Simulation summary

r2SCAN+rVV10 predicts that an uncharged 180° domain wall in an SnS-type monolayer of SnS (at -2% strain along the armchair axis with the other axis held, started between two rows, two walls per 6 cells) (remark: not checked against measurements; the wall may be at a saddle, and functionals differ widely) has a DW energy E_DW (negative if the striped state is preferred) of 44.42 meV/Å and a peak polar displacement between the walls normalised to that of the uniformly polarised layer of 0.90.
r2SCAN+rVV10 gives an uncharged 180° domain wall in an SnS-type monolayer of SnSe (started between two rows, two walls per 6 cells) (remark: not checked against measurements; the wall may be at a saddle, and functionals differ widely) a DW energy E_DW (negative if the striped state is preferred) of 44.91 meV/Å and a peak polar displacement between the walls normalised to that of the uniformly polarised layer of 0.82.
LDA gives an uncharged 180° domain wall in a CuInP2S6-type monolayer of CuInP2S6 (started between two rows of mobile ions, two walls per 2 cells) (remark: not checked against measurements; the wall may be at a saddle, and functionals differ widely) a DW energy E_DW (negative if the striped state is preferred) of -0.80 meV/Å and a peak polar displacement between the walls normalised to that of the uniformly polarised layer of 1.01.
GGA-PBEsol predicts that an uncharged 180° domain wall in an NbOI2-type monolayer of NbOI2 (at +4% strain along the metal-oxygen chain axis with the other axis held, started within a pair of chains, two walls per 2 cells) (remark: not checked against measurements; the wall may be at a saddle, and functionals differ widely) has a DW energy E_DW (negative if the striped state is preferred) of 1.78 meV/Å and a peak polar displacement between the walls normalised to that of the uniformly polarised layer of 0.99.
r2SCAN+rVV10 predicts that an uncharged 180° domain wall in an SnS-type monolayer of SnTe (started on a row with an upper metal, two walls per 10 cells) (remark: not checked against measurements; the walls overlap; the wall may be at a saddle, and functionals differ widely) has a DW energy E_DW (negative if the striped state is preferred) of 15.64 meV/Å and a peak polar displacement between the walls normalised to that of the uniformly polarised layer of 0.63.